Computed values

r2SCAN run on Ti3Mo3Hg (P4/nmm) finished: formation enthalpy = -0.07 eV/atom
r2SCAN+U run on NaAl7Cr7Sb8TeO48 (Cmm2) finished: formation enthalpy = -2.16 eV/atom
optB86b-vdW run on TaS2 (P63mc) finished: formation enthalpy = -1.11 eV/atom; vs lab value: TaS2 (hexagonal): formation enthalpy = -354 kJ/mol (298 K)
r2SCAN run on MgZr2N3 (Pnma) finished: formation enthalpy = -1.74 eV/atom
r2SCAN run on ScMn6Sn7 (Cm) finished: formation enthalpy = -0.06 eV/atom
r2SCAN run on BiGaO3 (Pcca) finished: formation enthalpy = -1.69 eV/atom
r2SCAN run on Cd3(SH)S2Cl (C2/c) finished: formation enthalpy = -0.77 eV/atom
r2SCAN+rVV10 run on Ta7S12 (C2/m) finished: formation enthalpy = -1.24 eV/atom
r2SCAN run on Co8Ga7Ge5 (P3m1) finished: formation enthalpy = -0.12 eV/atom
HSE06 run on LiAgCd2Ga2S6 (Pc) finished: formation enthalpy = -0.85 eV/atom
r2SCAN run on RbVO3 (Pbcm) finished: formation enthalpy = -2.54 eV/atom
r2SCAN run on Ti8IrPt7Ge8 (Pm) finished: formation enthalpy = -0.83 eV/atom
r2SCAN run on Hf3S (Cmcm) finished: formation enthalpy = -0.79 eV/atom
PBEsol run on Ti6Ni17Ge4Si3 (I4mm) finished: formation enthalpy = -0.63 eV/atom
r2SCAN run on CoAl3Si2O10 (Pca21) finished: formation enthalpy = -2.85 eV/atom
r2SCAN+U run on Ge2V2O7 (C2/c) finished: formation enthalpy = -2.13 eV/atom
r2SCAN run on Cs2Rh3Se4 (Fmmm) finished: formation enthalpy = -0.77 eV/atom
r2SCAN run on Mg3Pt3Ru4Ir2O24 (Immm) finished: formation enthalpy = -1.25 eV/atom
r2SCAN run on Th2Pa2O9 (P-3m1) finished: formation enthalpy = -4.00 eV/atom
r2SCAN+rVV10 run on Y7Ni4Sb3Te6 (P31m) finished: formation enthalpy = -1.26 eV/atom
r2SCAN run on ZrTaRu2 (P4/mmm) finished: formation enthalpy = -0.52 eV/atom
HSEsol run on MgZnTeSe (R3m) finished: formation enthalpy = -0.97 eV/atom
r2SCAN run on Lu27In7ZrN35H (P1) finished: formation enthalpy = -1.60 eV/atom
r2SCAN+rVV10 run on Ti4V4Re2O25 (P-1) finished: formation enthalpy = -2.53 eV/atom
r2SCAN run on AlSi3N (Cc) finished: formation enthalpy = -0.11 eV/atom
r2SCAN run on KLi2NbSi4O12 (C2) finished: formation enthalpy = -2.89 eV/atom
PBEsol run on Sc6HfZr2 (Amm2) finished: formation enthalpy = 0.00 eV/atom
r2SCAN run on SrDy2Al2O7 (I4/mmm) finished: formation enthalpy = -3.58 eV/atom
r2SCAN run on Li18Cd11Sn9SbHS39 (P1) finished: formation enthalpy = -0.94 eV/atom
r2SCAN run on Ni2Ir3Zn3 (Cmmm) finished: formation enthalpy = -0.08 eV/atom
r2SCAN+rVV10 run on NaNd12Te14 (Pmm2) finished: formation enthalpy = -1.66 eV/atom
r2SCAN run on ThPd2Si2 (I4/mmm) finished: formation enthalpy = -0.96 eV/atom